First-principles data

With one-shot HSE06 on r2SCAN+rVV10 orbitals and geometries, we obtain for a free-standing (010) slab of monoclinic (P21/c) HfO2 with 6 cation layers (exchange of one O for 2 F on both faces, 2 per face per 26 Å² cell) (remark: not checked against measurements; the k-mesh can miss a band edge) a mean ionization potential (IP) of the top and bottom surfaces of 9.91 eV, an Eea averaged over the two sides of 3.96 eV and a calculated bandgap (counting any surface states) of 6.0 eV.

With harmonic transition-state theory on RPBE//rev-vdW-DF2, we obtain for TaBr5* + SiI3* → TaBr4* + SiBrI3* on TaSi2(10-12) (Si termination) (remark: the barrier may be far too high, as the path may not begin at the reactant's lowest pose; only an estimate, as no saddle converged) a base-10 logarithm of the per-site forward rate constant in s⁻¹ at 200 °C and unit coverages of -0.1, a base-10 logarithm of the per-site forward rate constant in s⁻¹ at 300 °C and unit coverages of 2.2, a base-10 logarithm of the per-site forward rate constant in s⁻¹ at 400 °C and unit coverages of 3.8 and a log10 of the reverse rate coefficient in s⁻¹ per surface site at 300 °C, for unit coverages of the reacting species of 4.5.

With r2SCAN+rVV10 on rescaled rev-vdW-DF2 geometries, we obtain for Si/Ru(0001) (Si coverage 1.7 atoms/nm², lowest-energy site) (remark: the same calculation in rev-vdW-DF2 missed its lab check on pure metals) an adsorption energy (Si taken from solid Si, negative if exothermic) of -1.03 eV.

With DFT-r2SCAN, we obtain for an O atom (bonded to 1 Ga and 3 Zn; 3.38 Å from the defect) at interstitial H (charge +1; as a hydroxyl; nearest metals Zn at 2.3 Å, Zn at 2.4 Å, Ga at 2.5 Å, Zn at 2.5 Å and Zn at 2.6 Å) in amorphous Ga-Zn oxide (Ga:Zn = 1:2) (remark: such values missed their lab check; a learned potential made the glass) a ¹⁷O quadrupole coupling C_Q (eQV_zz/h) of 3.27 MHz and an asymmetry parameter of the nuclear quadrupole interaction of 0.40.